DFT results

Crystal & Space group & Case & Method & Result & experiment \\
\hline
TaNbMo2Co12 & P-6m2 & - & PBE & lattice parameter a 5.132 Å; unit-cell edge length c 8.235 Å; calculated density 10.37 g cm⁻³; average nearest-neighbor distance 2.489 Å; min. Ta–1NN distance 2.566 Å; first-shell Ta bond distance (max.) 2.583 Å & - \\
delta-tungsten mononitride & - & (0001) in-plane biaxial strain of +2% & PBEsol & lattice parameter a 2.904 Å; unit-cell edge length c 2.835 Å; calculated density 15.87 g cm⁻³; average nearest-neighbor distance 2.196 Å; min. W–1NN distance 2.196 Å; first-shell W bond distance (max.) 2.196 Å & unstrained WN (hexagonal, P-6m2): density 15940 kg/m³; unstrained WN (simple hexagonal, P-6m2): a = 2.893, c = 2.826 Å (298 K) \\
Hf3TiO8 & Pmm2, no. 25 & - & LDA & lattice parameter a 3.483 Å; lattice parameter b 6.981 Å; unit-cell edge length c 5.072 Å; calculated density 9.579 g cm⁻³; average nearest-neighbor distance 1.987 Å & - \\
GeSnN2 & R-3m, no. 166 & at a pressure of 5 GPa & r2SCAN & lattice parameter a 3.262 Å; unit-cell edge length c 16.36 Å; calculated density 7.250 g cm⁻³; average nearest-neighbor distance 2.278 Å; min. N–1NN distance 2.226 Å; first-shell N bond distance (max.) 2.433 Å & - \\
Cd2SeTe & P3m1, no. 156 & (0001) in-plane biaxial strain of +1.5% & PBE & lattice parameter a 4.585 Å; unit-cell edge length c 7.310 Å; calculated density 5.382 g cm⁻³; average nearest-neighbor distance 2.739 Å; min. Cd–1NN distance 2.684 Å; first-shell Cd bond distance (max.) 2.863 Å & - \\
ZrTiPb2 & Pmma, no. 51 & uniaxial strain ε = +1% along [100] & LDA & lattice parameter a 8.346 Å; lattice parameter b 4.086 Å; unit-cell edge length c 5.019 Å; calculated density 10.74 g cm⁻³; average nearest-neighbor distance 2.921 Å; min. Ti–1NN distance 2.921 Å & - \\
Al2GaP3 & Cc, no. 9 & (001) in-plane biaxial strain of +1.5% & PBEsol & lattice parameter a 6.788 Å; lattice parameter b 11.76 Å; unit-cell edge length c 6.653 Å; calculated density 2.882 g cm⁻³; average nearest-neighbor distance 2.366 Å; min. P–1NN distance 2.363 Å & - \\
In2Ga2SSe3 & P3m1, no. 156 & - & PBE+D3(BJ) & lattice parameter a 3.851 Å; unit-cell edge length c 16.26 Å; calculated density 5.073 g cm⁻³; average nearest-neighbor distance 2.535 Å; min. S–1NN distance 2.423 Å; first-shell S bond distance (max.) 2.423 Å & - \\